Calculations on monoclinic intermetallic Fe$_2$PtNi$_6$ (No. 12) with BEEF-vdW yield a net magnetic moment of 1.07 μB per atom.

With HSEsol, we obtain for tetragonal nickel aluminum sulfide (NiAlS$_2$) (No. 122) a net magnetic moment of 0.25 μB per atom.

With TASK, we obtain for a sheet of NiS6F2 (C2/m) (1 layer) (remark: not the ground state) a net magnetic moment of 0.22 μB per atom.

With HISS, we obtain for a tetragonal intermetallic Fe$_3$Al(100) slab (No. 139) (8.0 Å thick) (remark: doubtful: the run may have ended in a false, metastable or unconverged electronic or spin state) a net magnetic moment of 2.05 μB per atom.

With r²SCAN, we obtain for V4Ru3Co (P4/mmm) a net magnetic moment of 0.54 μB per atom.

With r²SCAN, we obtain for the (001) face of tetragonal hafnium iron germanide (HfFeGe) (No. 139) (19.7 Å thick) a net magnetic moment of 0.83 μB per atom.

Calculations on the (10-11) face of rhombohedral manganese germanide (Mn$_3$Ge$_2$) (No. 166) (16.8 Å thick) with GGA-PBEsol (remark: doubtful: the cells may be in different spin or electronic states, so their differences needn't come from the stated change) yield a net magnetic moment of 0.13 μB per atom.

With OFR2, we obtain for NaCl-type DySe a net magnetic moment of 2.20 μB per atom.

Calculations on a hexagonal intermetallic CrCo$_3$(0001) slab (No. 194) (5.9 Å thick) with GGA-PBEsol (remark: doubtful) yield a net magnetic moment of 0.35 μB per atom.

With GGA-PBEsol, we obtain for a monoclinic RbSmC$_2$O$_6$(001) slab (No. 15) (13.3 Å thick) a net magnetic moment of 0.50 μB per atom.

With rVV10, we obtain for a two-dimensional crystal of monoclinic VSnSSe$_3$ (No. 6) (layer number N = 1) a net magnetic moment of 0.13 μB per atom.

Calculations on monoclinic calcium vanadium oxide (Ca$_2$V$_3$O$_8$) (No. 12) with r²SCAN yield a net magnetic moment of 0.23 μB per atom.

With HSE06, we obtain for a hexagonal intermetallic GdGa$_2$(11-20) slab (No. 191) (6.3 Å thick) a net magnetic moment of 2.53 μB per atom.

With GGA-PBEsol, we obtain for the (11-20) face of hexagonal tantalum chromium aluminum carbide (TaCrAlC) (No. 187) (4.5 Å thick) a net magnetic moment of 0.02 μB per atom.

Calculations on the (11-20) face of trigonal sodium magnesium copper fluoride (NaMgCuF$_6$) (No. 149) (7.7 Å thick) with HSE06 (remark: doubtful: the run may have ended in a false, metastable or unconverged electronic or spin state) yield a net magnetic moment of 0.07 μB per atom.

Calculations on a triclinic intermetallic Fe$_4$PdNi$_7$(001) slab (No. 2) (6.1 Å thick) with HSE06 (remark: doubtful: the cells may be in different spin or electronic states, so their differences needn't come from the stated change) yield a net magnetic moment of 1.58 μB per atom.

With r²SCAN, we obtain for a tetragonal intermetallic ZrTiSn(100) slab (No. 139) (4.0 Å thick) (remark: doubtful) a net magnetic moment of 0.45 μB per atom.

With SOGGA, we obtain for La2ZnRhO6 (P21/c) a net magnetic moment of 0.10 μB per atom.

Calculations on Hf3ZrCo4Ni4In4 (P-43m) with LDA yield a net magnetic moment of 0.12 μB per atom.

With HSEsol, we obtain for a tetragonal intermetallic Pt$_2$Ni$_3$(110) slab (No. 139) (5.7 Å thick) (remark: doubtful: the cells may be in different spin or electronic states, so their differences needn't come from the stated change) a net magnetic moment of 0.77 μB per atom.

With HSE06, we obtain for the (10-10) surface of Sc2Fe3Cu (P63/mmc) (8.3 Å film) a net magnetic moment of 1.14 μB per atom.

Calculations on a tetragonal intermetallic Mn$_4$Fe$_2$PtNi$_3$(110) slab (No. 99) (4.0 Å thick) with HISS yield a net magnetic moment of 2.73 μB per atom.

With r2SCAN-L, we obtain for tetragonal samarium vanadium oxide (SmVO$_4$) (No. 88) a net magnetic moment of 0.83 μB per atom.

Calculations on a (110)-oriented slab of iron germanide (Fe$_2$Ge) (approximately 11 Å thick, with Co on the outermost Fe sites) with HSE06 yield a net magnetic moment of 1.57 μB per atom.

With r2SCAN+D3(BJ)-ATM, we obtain for the (001) face of orthorhombic indium vanadium oxide (In$_2$VO$_5$) (No. 63) (10.3 Å thick) a net magnetic moment of 0.12 μB per atom.

With HISS, we obtain for a two-dimensional crystal of monoclinic lithium chromium bromide (LiCrBr$_4$) (No. 10) (3 ML) a net magnetic moment of 0.50 μB per atom.

Calculations on the (100) face of tetragonal lanthanum cobalt nickel phosphide (LaCoNiP$_2$) (No. 119) (5.7 Å thick) with BEEF-vdW (remark: doubtful) yield a net magnetic moment of 0.00 μB per atom.

With r²SCAN, we obtain for Sr2Mn2SnO8 (C2/m) a net magnetic moment of 0.46 μB per atom.

With HSE06, we obtain for the (110) surface of TiCo2Al3 (P4/mmm) (4.0 Å film) a net magnetic moment of 0.68 μB per atom.

Calculations on NiPdAuZn (Pmmm) with WC yield a net magnetic moment of 0.09 μB per atom.

Calculations on orthorhombic intermetallic Fe$_6$PdNi$_5$ (No. 65) with r²SCAN yield a net magnetic moment of 1.76 μB per atom.

Calculations on the (100) surface of CaCo2Sb2 (I4/mmm) (8.5 Å film) with r²SCAN yield a net magnetic moment of 0.60 μB per atom.